{"formula": "Gd(NO3)3·6H2O", "sg": "P-1, #2", "xc": "r²SCAN+SOC", "MAE per unit volume [MJ/m³]": 0.040, "magnetic anisotropy energy (MAE) [meV per magnetic atom]": 0.074}